Calculated properties

LaAu$_4$In$_2$ (No. 139) by r2SCAN → unscreened plasma energy of free electrons 4.66 eV, lowest plasmon 11.16 eV, plasmonic quality −ε1/ε2 at 633 nm 0.38, sunlight absorbed by an opaque piece 34 %, daylight through a 10 nm film 19 %, width of hyperbolic range 0.00 eV
Hf3Ti3GaSb2 (P-62m) by r2SCAN → unscreened plasma energy of free electrons 1.70 eV, least unscreened plasma energy over polarisations 1.24 eV, lowest plasmon 17.73 eV, sunlight absorbed by an opaque piece 46 %, daylight through a 10 nm film 31 %, width of hyperbolic range 0.00 eV